CN [Pnnm] by optB88-vdW → lowest optical phonon at the zone centre (negative if imaginary) 302.1 cm⁻¹
Cu3TaTi2 [Pmmm] by MACE-MPA-0 (machine-learned potential) → lowest optical phonon at the zone centre (negative if imaginary) 68.15 cm⁻¹
VAl3Fe6Si2 [Cmmm], uniaxially strained by +0.8% along [001] by GGA-PBEsol → lowest optical phonon at the zone centre (negative if imaginary) 186.9 cm⁻¹
InTlAg2I4 [P2/m], lattice fixed to that of Na2TlInI4 by r²SCAN → lowest optical phonon at the zone centre (negative if imaginary) -29.20 cm⁻¹, mean electronic relative permittivity 5.851, long-wavelength refractive index (mean over directions) 2.419
TiSi5C6 [R3] by PET-OMAD-S (machine-learned potential) → lowest optical phonon at the zone centre (negative if imaginary) 199.1 cm⁻¹
PdPtHfY [F-43m] by MACE-MPA-0 (machine-learned potential) → lowest optical phonon at the zone centre (negative if imaginary) 20.19 cm⁻¹
NbV4C4 [I4/m] by r²SCAN → lowest optical phonon at the zone centre (negative if imaginary) 147.5 cm⁻¹
CuBa2O2F2 [I4/mmm], +1.8% shear, axes [110] and [001] by HSE → lowest optical phonon at the zone centre (negative if imaginary) 81.57 cm⁻¹
Li2MgCdBiSb [Pmm2], +5.4% shear strain between [001] and [100] by GGA-PBEsol → lowest optical phonon at the zone centre (negative if imaginary) 44.78 cm⁻¹
PbSi3CGe3 [Pmm2], +1.2% biaxial strain in the (100) plane by r²SCAN → lowest optical phonon at the zone centre (negative if imaginary) 79.95 cm⁻¹
nitrogen dioxide [P-1], pressure: 2 GPa by SevenNet-l3i5+D3(BJ) (machine-learned potential) → lowest optical phonon at the zone centre (negative if imaginary) 107.7 cm⁻¹
W2GeSi3 [P4/nmm] by GGA-PBEsol → lowest optical phonon at the zone centre (negative if imaginary) 132.4 cm⁻¹, resistivity from phonons at 300 K (in the basal plane) 17.92 μΩ cm, resistivity from phonons at 300 K (along c) 10.57 μΩ cm, electron-phonon coupling constant λ 0.108, electrons' mean free path at 300 K 32.05 nm
CuAgBa2 [P4/mmm] by PET-MAD-S 1.6 (machine-learned potential) → lowest optical phonon at the zone centre (negative if imaginary) 46.17 cm⁻¹
Ni3YSi2 [Cmmm] by GGA-PBEsol → lowest optical phonon at the zone centre (negative if imaginary) 146.1 cm⁻¹, electron-phonon coupling constant λ 0.338, electrons' mean free path at 300 K 6.602 nm
Na3MnH6 [R-3] by r²SCAN → lowest optical phonon at the zone centre (negative if imaginary) -50.97 cm⁻¹
NbInNa2O4 [I-42m] by HSE (remark: doubtful: it relaxed to a cell whose proportions differ from the given one's by over 8%) → lowest optical phonon at the zone centre (negative if imaginary) -110.4 cm⁻¹